We ran optB88-vdW//rev-vdW-DF2 on SiH3SiHSiH3 adsorbed on Si-terminated CoSi2(111) precovered with 0.7 iPr-dad per nm² (1.49 nm² cell, iPr-dad: 1,4-diisopropyl-1,4-diazabutadiene) (remark: the same calculation in rev-vdW-DF2 missed its lab check on clean surfaces; a pose with a barely broken bond is lower; an adsorbed state may be short-lived; a bond is so stretched that an adsorbate may be little more than its pieces; the clean surface was searched harder than the layer; the clean surface's cell may differ in width) and found that its ΔE_ads relative to the clean surface (positive = weaker adsorption) is 0.04 eV.

We ran rev-vdW-DF2 on the splitting of Ta(CH3)3Cl2* into Ta(CH3)2Cl2* and CH3* on the aluminum-terminated (110) face of Al3Ta already carrying 17.9 adsorbed tantalum atoms per square nanometer (A = 1.4 nm²) (remark: DFT didn't follow the whole path; further bonds break past the saddle) and found that its length of the breaking Ta-C bond in the transition state is 3.06 Å, its transition-state imaginary-mode wavenumber with immobile slab atoms, sign dropped is 50 cm-1, its total net Bader charge of the adsorbed species in the TS geometry is -1.89 e and its ZPVE correction to the forward barrier height is -0.01 eV.

When the vacancy–F complex (V_O–F_O) in ZrSiO4 (space group I41/amd) (charge 0, spin 1/2, about Cs symmetry, nucleus: Zr with 7 O at 2.10 to 2.29 Å, 3.01 Å from the atom with the most spin) is calculated with HSE06 (remark: not checked against measurements; this charge is never the stable one), the e²qQ/h (⁹¹Zr) is -29.4 MHz and the η_EFG is 0.52.

We ran r2SCAN on an isolated [100] nanowire with a diameter of 0.94 nm, made of OsSi (space group Pm-3m) (16 atoms per unit cell, composition Os8Si8) (remark: magnetic here, unlike the bulk, perhaps spuriously; functionals differ widely on its moments; its moments gain little, and may vanish with more k-points) and found that its highest atom-resolved magnetic moment is 0.13 Bohr magnetons, its lowest site magnetic moment (largest moment taken as positive) is -0.01 Bohr magnetons and its summed site magnetic moments Σm_i per 16-atom cell is 0.80 Bohr magnetons.